Computed values

compound & space group & theory & result \\
\hline
BaCu2In & R-3m, no. 166 & r2SCAN & resistivity times mean free path along worst axis 53.4 ×10⁻¹⁶ Ω m² \\
Y10Sn3Sb3 & P-62m, no. 189 & r2SCAN & resistivity times mean free path along worst axis 35.5 ×10⁻¹⁶ Ω m² \\
YUC2 & R-3m, no. 166 & r2SCAN & resistivity times mean free path along worst axis 70.9 ×10⁻¹⁶ Ω m² \\
Y2ZrGa9 & P4/mmm, no. 123 & r2SCAN & resistivity times mean free path along worst axis 15.4 ×10⁻¹⁶ Ω m² \\
RhTiRuSe4 & Cm, no. 8 & r2SCAN & resistivity times mean free path along worst axis 33.2 ×10⁻¹⁶ Ω m²; spin polarisation of current -2 % \\
Pt2Zn3Sn2 & P63/mmc, no. 194 & r2SCAN & resistivity times mean free path along worst axis 24.2 ×10⁻¹⁶ Ω m² \\
Sc12Co5Sn & Immm, no. 71 & r2SCAN & resistivity times mean free path along worst axis 51.3 ×10⁻¹⁶ Ω m²; spin polarisation of current 9 % \\
Pt7InP2 & I4/mmm, no. 139 & r2SCAN & resistivity times mean free path along worst axis 21.8 ×10⁻¹⁶ Ω m² \\
La2Zn3 & Fdd2, no. 43 & r2SCAN & resistivity times mean free path along worst axis 25.8 ×10⁻¹⁶ Ω m² \\
Hf2Co2Ir2GaAl & P-4m2, no. 115 & r2SCAN & resistivity times mean free path along worst axis 22.3 ×10⁻¹⁶ Ω m² \\
diindium selenide & Cmcm, no. 63 & r²SCAN+rVV10 & resistivity times mean free path along worst axis 43.4 ×10⁻¹⁶ Ω m² \\
Mn4Al3 & C2/m, no. 12 & r2SCAN & resistivity times mean free path along worst axis 24.7 ×10⁻¹⁶ Ω m² \\
Zr2TiAgN & P4/mmm, no. 123 & r2SCAN & resistivity times mean free path along worst axis 24.0 ×10⁻¹⁶ Ω m² \\
La8CN3 & C2/m, no. 12 & r²SCAN+rVV10 & resistivity times mean free path along worst axis 46.5 ×10⁻¹⁶ Ω m²; spin polarisation of current 8 % \\
Ca2CuGe3 & Pmm2, no. 25 & r2SCAN & resistivity times mean free path along worst axis 34.8 ×10⁻¹⁶ Ω m² \\
Ca5Pd4Ag & P4/mmm, no. 123 & r2SCAN & resistivity times mean free path along worst axis 25.2 ×10⁻¹⁶ Ω m² \\
TiNiGa & P63/mmc, no. 194 & r2SCAN & resistivity times mean free path along worst axis 18.9 ×10⁻¹⁶ Ω m² \\
Mg5PdGa4 & P4/mmm, no. 123 & r2SCAN & resistivity times mean free path along worst axis 11.8 ×10⁻¹⁶ Ω m² \\
CaNiCu11 & C2/m, no. 12 & r2SCAN & resistivity times mean free path along worst axis 11.6 ×10⁻¹⁶ Ω m² \\
Mg3Rh2 & P4/mbm, no. 127 & r2SCAN & resistivity times mean free path along worst axis 66.1 ×10⁻¹⁶ Ω m² \\
SrPd6In6 & Immm, no. 71 & r2SCAN & resistivity times mean free path along worst axis 22.0 ×10⁻¹⁶ Ω m² \\
LaScCu2 & P4/mmm & r2SCAN & resistivity times mean free path along worst axis 13.5 ×10⁻¹⁶ Ω m² \\
Y3Mg2Ag3 & Immm, no. 71 & r2SCAN & resistivity times mean free path along worst axis 21.1 ×10⁻¹⁶ Ω m² \\
La3Au2Ge2 & C2/m & r2SCAN & resistivity times mean free path along worst axis 26.9 ×10⁻¹⁶ Ω m² \\
Ca2Cu7Zn3 & P2/m & r2SCAN & resistivity times mean free path along worst axis 14.2 ×10⁻¹⁶ Ω m² \\
TiMnIr6 & P4/mmm, no. 123 & r2SCAN & resistivity times mean free path along worst axis 11.5 ×10⁻¹⁶ Ω m² \\
La5YAl6 & Immm & r2SCAN & resistivity times mean free path along worst axis 41.7 ×10⁻¹⁶ Ω m² \\
La2V2N5 & C2/m & r2SCAN & resistivity times mean free path along worst axis 69.8 ×10⁻¹⁶ Ω m² \\
ZrCuGa & P63/mmc & r2SCAN & resistivity times mean free path along worst axis 12.4 ×10⁻¹⁶ Ω m² \\
Ti4FeSi & P4/mcc, no. 124 & r2SCAN & resistivity times mean free path along worst axis 46.8 ×10⁻¹⁶ Ω m² \\
Ta5MnFe4 & P4/mmm, no. 123 & r2SCAN & resistivity times mean free path along worst axis 15.9 ×10⁻¹⁶ Ω m²; spin polarisation of current 44 % \\
FeCoPd4 & C2/m, no. 12 & r2SCAN & resistivity times mean free path along worst axis 11.9 ×10⁻¹⁶ Ω m²; spin polarisation of current 47 % \\